{"formula": "orthorhombic (Pca2_1) Hf0.5Zr0.5O2(111) ferroelectric capacitor with Ru(0001) electrodes at zero bias", "case": "6 cation planes, ordered alloy film, hcp Ru strained in-plane to the film, monodomain with abrupt interfaces, P from cubic fluorite, top electrode's first atomic layer swapped entirely for Mo, down-polarized (away from the top interface)", "xc": "TASK on r²SCAN+rVV10 geometries", "remark": "not checked against measurements", "modification-induced shift of the top electron barrier height relative to the unmodified interface [eV]": -0.74}
{"formula": "ferroelectric Pca2_1 Hf0.5Zr0.5O2(001) film sandwiched between Ti-terminated TiN(111) electrodes under short-circuit conditions", "case": "t = 8 cation planes, cation-ordered alloy, rock-salt TiN strained to lattice-match the film, sharp single-domain model, P measured from the cubic fluorite phase, Al substituted for the electrode metal in its first plane at the top interface, P directed toward the top interface", "xc": "LDA on r²SCAN+rVV10 geometries", "remark": "not checked against measurements; electrons in the film probably pin an interface's barrier; the film became distorted at an interface; the reference film became distorted at an interface", "modification-induced shift of the top electron barrier height relative to the unmodified interface [eV]": -0.07}
{"formula": "a shorted capacitor of wurtzite Al0.67Sc0.33N (0001) between Pt(111) electrodes", "case": "8 cation planes thick, ordered alloy with zigzag chains of the rarer cation, fcc Pt strained to fit the film, abrupt single-domain model, with W in place of the metal of the electrode's first plane at its top interface, polarized away from the top interface", "xc": "TASK on r²SCAN+rVV10 geometries", "remark": "not checked against measurements", "modification-induced shift of the top electron barrier height relative to the unmodified interface [eV]": -1.37}
{"formula": "orthorhombic (Pca2_1) Hf0.5Zr0.5O2(001) ferroelectric capacitor with W(110) electrodes at zero bias", "case": "N = 8 cation planes, ordered solid solution, bcc W coherently strained to the film, abrupt single-domain slab, P measured from cubic Fm-3m fluorite, one monolayer of Ti in place of the top electrode's first plane, polarized toward the top interface", "xc": "r²SCAN+rVV10", "remark": "not checked against measurements; a band edge is near the Fermi level in r2SCAN+rVV10, so carriers may spill into the film; electrons in the film probably pin an interface's barrier", "modification-induced shift of the top electron barrier height relative to the unmodified interface [eV]": -1.77}